The neutral Mo vacancy (next to 3 S and 3 Se) in WMo2S3Se3 [P3m1] (36-atom cell, from the pure elements) was studied in HSE06+D3(BJ) (remark: doubtful: it includes the strain energy of another functional's geometry), where its E_form equals 6.88 eV.

Within optPBE-vdW, the Cs2VOF5 (1 0 0) surface [I4mm] (12.4 Å film) is found to have a conduction band minimum below the vacuum level of 5.10 eV.